Calculated properties

monoclinic HfO2 (No. 14), strontium-for-hafnium substitution, charge -1, spin 1/2, about C1 symmetry, nucleus: Hf with 7 O at 2.02 to 2.43 Å, 2.02 Å from the atom with the most spin / PBEsol on HSE06 geometries (remark: this charge is never the stable one) / Voronoi atomic spin population ρ: -0.011 electrons